Simulation summary

When a Si dangling bond with three Si back-bonds near the SiO2/Si0.75Ge0.25(001) interface, the Si0.75Ge0.25 strained to Si (0.8 Å into the Si0.75Ge0.25 from interface 2, total charge 0, reaction: Si• + HCl → Si-Cl + H) is calculated with HSE06 (remark: one path at one site in one model; the released atom ends up bonded, not free; not checked against measurements), the relative energy of the initial state (zero: separated neutral dangling bond and HCl gas molecule) is 1.27 eV, the transition-state energy relative to the isolated neutral dangling bond and gas-phase HCl is 1.67 eV, the final-state energy relative to the isolated neutral dangling bond and gas-phase HCl is 0.49 eV and the asymptotic reaction energy (separated reactants to separated products) is 1.26 eV.